We ran r2SCAN on HSE06 geometries on a complex of interstitial H and a Ga substitutional on Mg in MgO (space group #225) (charge +1, spin 1/2, about C4v symmetry, nucleus: O with 5 Mg at 2.11 to 2.20 Å and 1 Ga at 2.12 Å, 2.56 Å from the atom with the most spin, mean of 4 alike) (remark: this charge is never the stable one; in a test radical the isotropic part was over 25% off the all-electron value) and found that its ¹⁷O hyperfine coupling (A$_{xx}$ + A$_{yy}$ + A$_{zz}$)/3 is -81.4 MHz and its ¹⁷O anisotropic HFCC A$_{aniso}$ (A∥ = A$_{iso}$ + 2A_aniso) is -12.5 MHz.

We ran r2SCAN on HSE06 geometries on Y on Hf's site next to Y on Hf's site in HfO2 (space group Pca21) (charge -1, spin 1/2, about C1 symmetry, nucleus: O with 2 Hf at 2.05 to 2.09 Å and 2 Y at 2.19 to 3.02 Å, 2.67 Å from the atom with the most spin) (remark: this charge is never the stable one; the electron may be partly the host's own; in a test radical the isotropic part was over 25% off the all-electron value) and found that its ¹⁷O hyperfine coupling (A$_{xx}$ + A$_{yy}$ + A$_{zz}$)/3 is -13.1 MHz and its ¹⁷O anisotropic HFCC A$_{aniso}$ (A∥ = A$_{iso}$ + 2A_aniso) is -12.2 MHz.

When a complex of a La substitutional on Al and a Hf substitutional on Al in alpha-Al$_2$O$_3$ (space group #167) (charge +2, spin 1/2, about C1 symmetry, nucleus: O with 4 Al at 1.85 to 1.97 Å, 2.58 Å from the atom with the most spin) is calculated with DD-PBE0 on HSE06 geometries, the ¹⁷O hyperfine coupling (A$_{xx}$ + A$_{yy}$ + A$_{zz}$)/3 is -3.69 MHz, the ¹⁷O anisotropic HFCC A$_{aniso}$ (A∥ = A$_{iso}$ + 2A_aniso) is -4.27 MHz, the ¹⁷O quadrupole coupling constant is 2.19 MHz and the N↑ − N↓ in the atom's Voronoi cell is 0.021 electrons.

When a Sr substitutional on Ga in monoclinic Ga$_2$O$_3$ (charge +1, spin 1, on the Ga site with 6 O at a mean 2.00 Å, about Cs symmetry, nucleus: O with 3 Ga at 1.87 to 2.08 Å, 2.36 Å from the atom with the most spin, mean of 2 alike) is calculated with HSE06 (remark: a lower, rearranged state exists), the ¹⁷O hyperfine coupling (A$_{xx}$ + A$_{yy}$ + A$_{zz}$)/3 is -35.2 MHz, the ¹⁷O anisotropic HFCC A$_{aniso}$ (A∥ = A$_{iso}$ + 2A_aniso) is -27.3 MHz, the N↑ − N↓ in the atom's Voronoi cell is 0.332 electrons, the N$_s$↑ − N$_s$↓ in the atom's PAW sphere is 0.011 electrons and the p-orbital spin population in the atom's PAW sphere is 0.287 electrons.

When a complex of a Sn-site vacancy and a Sb substitutional on Sn in rutile SnO$_2$ (space group #136) (charge -2, spin 1/2, about C1 symmetry, nucleus: O with 3 Sn at 2.07 to 2.09 Å, 2.62 Å from the atom with the most spin) is calculated with DD-PBE0 on HSE06 geometries (remark: not fully relaxed), the ¹⁷O hyperfine coupling (A$_{xx}$ + A$_{yy}$ + A$_{zz}$)/3 is -12.9 MHz, the ¹⁷O anisotropic HFCC A$_{aniso}$ (A∥ = A$_{iso}$ + 2A_aniso) is -12.1 MHz, the ¹⁷O quadrupole coupling constant is 5.80 MHz and the N↑ − N↓ in the atom's Voronoi cell is 0.065 electrons.

When Ge on Y's site next to Zr on Y's site in cubic Y2O3 (space group Ia-3) (charge +1, spin 1/2, on the Y site with 6 O at a mean 2.28 Å and the Y site with 6 O at a mean 2.28 Å, about C1 symmetry, nucleus: O with 1 Ge at 1.84 Å and 3 Y at 2.33 to 2.44 Å, 1.84 Å from the atom with the most spin) is calculated with PBEsol on HSE06 geometries (remark: this charge is never the stable one), the ¹⁷O hyperfine coupling (A$_{xx}$ + A$_{yy}$ + A$_{zz}$)/3 is -47.8 MHz, the ¹⁷O anisotropic HFCC A$_{aniso}$ (A∥ = A$_{iso}$ + 2A_aniso) is -13.1 MHz, the ¹⁷O quadrupole coupling constant is -4.25 MHz and the N↑ − N↓ in the atom's Voronoi cell is 0.085 electrons.

When C on O's site next to Mg on Zr's site in monoclinic ZrO2 (space group P21/c) (charge +1, spin 1/2, on the O site with 3 Zr at a mean 2.09 Å, about C1 symmetry, nucleus: O with 1 C at 1.40 Å and 2 Zr at 2.12 to 2.17 Å, 1.4 Å from the atom with the most spin) is calculated with DD-PBE0 on HSE06 geometries (remark: this charge is never the stable one), the ¹⁷O hyperfine coupling (A$_{xx}$ + A$_{yy}$ + A$_{zz}$)/3 is -6.63 MHz, the ¹⁷O anisotropic HFCC A$_{aniso}$ (A∥ = A$_{iso}$ + 2A_aniso) is -14.5 MHz, the ¹⁷O quadrupole coupling constant is -6.22 MHz and the N↑ − N↓ in the atom's Voronoi cell is 0.089 electrons.

We ran r2SCAN on HSE06 geometries on a Mn substitutional on Si in Si$_2$N$_2$O (space group #36) (charge +1, spin 1, about C1 symmetry, nucleus: O with 1 Si at 1.66 Å and 1 Mn at 1.68 Å, 1.68 Å from the atom with the most spin) (remark: in a test radical the isotropic part was over 25% off the all-electron value) and found that its ¹⁷O hyperfine coupling (A$_{xx}$ + A$_{yy}$ + A$_{zz}$)/3 is -4.01 MHz and its ¹⁷O anisotropic HFCC A$_{aniso}$ (A∥ = A$_{iso}$ + 2A_aniso) is 3.55 MHz.

When a Cr substitutional on Ge in rutile GeO$_2$ (charge +1, spin 1/2, about D2h symmetry, nucleus: O with 1 Cr at 1.84 Å and 2 Ge at 1.90 to 1.96 Å, 1.84 Å from the atom with the most spin, mean of 4 alike) is calculated with HSE06, the ¹⁷O hyperfine coupling (A$_{xx}$ + A$_{yy}$ + A$_{zz}$)/3 is 9.43 MHz, the ¹⁷O anisotropic HFCC A$_{aniso}$ (A∥ = A$_{iso}$ + 2A_aniso) is 11.0 MHz, the ¹⁷O quadrupole coupling constant is 3.63 MHz, the η$_Q$ is 0.19, the N↑ − N↓ in the atom's Voronoi cell is -0.060 electrons and the N$_s$↑ − N$_s$↓ in the atom's PAW sphere is -0.002 electrons.

When Re on Ti's site in rutile TiO2 (space group P42/mnm) (charge 0, spin 3/2, about D2h symmetry, nucleus: O with 3 Ti at 1.94 to 1.99 Å, 5.45 Å from the atom with the most spin, mean of 4 alike) is calculated with PBEsol on HSE06 geometries, the ¹⁷O hyperfine coupling (A$_{xx}$ + A$_{yy}$ + A$_{zz}$)/3 is -0.59 MHz, the ¹⁷O anisotropic HFCC A$_{aniso}$ (A∥ = A$_{iso}$ + 2A_aniso) is -0.04 MHz, the ¹⁷O quadrupole coupling constant is 0.96 MHz and the N↑ − N↓ in the atom's Voronoi cell is 0.001 electrons.

We ran HSE06 on a Te substitutional on O in wurtzite ZnO (charge +1, spin 1/2, about C1 symmetry, nucleus: O with 4 Zn at 1.95 to 2.01 Å, 3.18 Å from the atom with the most spin) and found that its ¹⁷O hyperfine coupling (A$_{xx}$ + A$_{yy}$ + A$_{zz}$)/3 is -28.1 MHz, its ¹⁷O anisotropic HFCC A$_{aniso}$ (A∥ = A$_{iso}$ + 2A_aniso) is -14.2 MHz, its ¹⁷O quadrupole coupling constant is -1.33 MHz, its η$_Q$ is 0.22, its N↑ − N↓ in the atom's Voronoi cell is 0.088 electrons and its N$_s$↑ − N$_s$↓ in the atom's PAW sphere is 0.004 electrons.

When a complex of a W substitutional on Hf and a Sr substitutional on Hf in HfZrO$_4$ (space group #7) (polar orthorhombic phase, Hf and Zr in alternate (001) planes, charge -2, spin 1, about C1 symmetry, nucleus: O with 2 Zr at 2.08 to 2.35 Å, 1 W at 2.12 Å and 1 Hf at 2.21 Å, 2.12 Å from the atom with the most spin) is calculated with PBEsol on HSE06 geometries, the ¹⁷O hyperfine coupling (A$_{xx}$ + A$_{yy}$ + A$_{zz}$)/3 is 0.91 MHz, the ¹⁷O anisotropic HFCC A$_{aniso}$ (A∥ = A$_{iso}$ + 2A_aniso) is 2.12 MHz, the ¹⁷O quadrupole coupling constant is -2.85 MHz and the N↑ − N↓ in the atom's Voronoi cell is 0.052 electrons.

When a Ru substitutional on Ti in antiferrodistortive SrTiO$_3$ (charge 0, spin 1, about C1 symmetry, nucleus: O with 1 Ti at 1.89 Å, 1 Ru at 2.00 Å and 3 Sr at 2.68 to 2.78 Å, 2.0 Å from the atom with the most spin) is calculated with HSE06 (remark: some of the distortion may be the host's own), the ¹⁷O hyperfine coupling (A$_{xx}$ + A$_{yy}$ + A$_{zz}$)/3 is 0.34 MHz, the ¹⁷O anisotropic HFCC A$_{aniso}$ (A∥ = A$_{iso}$ + 2A_aniso) is -2.87 MHz, the ¹⁷O quadrupole coupling constant is -3.83 MHz, the η$_Q$ is 0.21, the N↑ − N↓ in the atom's Voronoi cell is 0.031 electrons and the p-orbital spin population in the atom's PAW sphere is 0.017 electrons.

When a complex of a Ge substitutional on La and a Ge substitutional on La in hexagonal La$_2$O$_3$ (space group #164) (charge +1, spin 1/2, about C1 symmetry, nucleus: O with 1 Ge at 1.79 Å and 2 La at 2.44 to 2.45 Å, 2.74 Å from the atom with the most spin) is calculated with PBEsol on HSE06 geometries (remark: this charge is never the stable one), the ¹⁷O hyperfine coupling (A$_{xx}$ + A$_{yy}$ + A$_{zz}$)/3 is -38.4 MHz, the ¹⁷O anisotropic HFCC A$_{aniso}$ (A∥ = A$_{iso}$ + 2A_aniso) is -6.96 MHz, the ¹⁷O quadrupole coupling constant is -4.19 MHz and the N↑ − N↓ in the atom's Voronoi cell is 0.059 electrons.

We ran PBEsol on HSE06 geometries on F on O's site next to N on O's site in HfSiO4 (space group I41/amd) (charge +1, spin 1/2, about Cs symmetry, nucleus: O with 1 Si at 1.62 Å and 2 Hf at 2.12 to 2.27 Å, 2.85 Å from the atom with the most spin, mean of 2 alike) and found that its ¹⁷O hyperfine coupling (A$_{xx}$ + A$_{yy}$ + A$_{zz}$)/3 is -1.17 MHz, its ¹⁷O anisotropic HFCC A$_{aniso}$ (A∥ = A$_{iso}$ + 2A_aniso) is -3.26 MHz, its ¹⁷O quadrupole coupling constant is -2.51 MHz and its N↑ − N↓ in the atom's Voronoi cell is 0.018 electrons.

When a complex of a Zn-on-Ga antisite and a W substitutional on In in InGaZnO$_4$ (space group #10) (Ga and Zn ordered in rows, charge 0, spin 1, on the In site with 6 O at a mean 2.19 Å, about Cs symmetry, nucleus: O with 1 W at 2.03 Å, 1 Zn at 2.05 Å and 2 In at 2.19 to 2.24 Å, 2.03 Å from the atom with the most spin, mean of 2 alike) is calculated with HSE06 (remark: sensitive to the k-mesh), the ¹⁷O hyperfine coupling (A$_{xx}$ + A$_{yy}$ + A$_{zz}$)/3 is -1.01 MHz, the ¹⁷O anisotropic HFCC A$_{aniso}$ (A∥ = A$_{iso}$ + 2A_aniso) is -2.65 MHz, the ¹⁷O quadrupole coupling constant is 0.72 MHz, the η$_Q$ is 0.66, the N↑ − N↓ in the atom's Voronoi cell is 0.048 electrons and the p-orbital spin population in the atom's PAW sphere is 0.003 electrons.